DFT results

Q: What does r2SCAN meta-GGA give for the (001) surface plane of tetragonal W2B (space group I4/mcm)?
A: The work function Φ is 5.0 eV.

Q: What does r2SCAN meta-GGA give for tetragonal PrThPd6 (space group P4/mmm)?
A: The 633 nm reflectivity contrast between light polarizations is 0 points, the mean interband contribution to Im ε between 800 and 2500 nm is 3.48, the mean absorption cross section per unit volume of a small sphere in water at wavelengths from 700 to 1350 nm is 2.7 μm² per μm³ and the mean absorption cross section per unit volume of a small sphere in water at wavelengths from 400 to 700 nm is 7.6 μm² per μm³.

Task: estimate the r2SCAN meta-GGA result for orthorhombic VMnGa5 (space group Cmmm).
Answer: calculated electronic band gap 0.0 eV

Q: What does HSE06 hybrid DFT give for rhombohedral MgCoF6 (space group R-3)?
A: The HSE06 birefringence at 193 nm is 0.099 and the refractive index n at 193 nm from the HSE06 band structure is 1.25.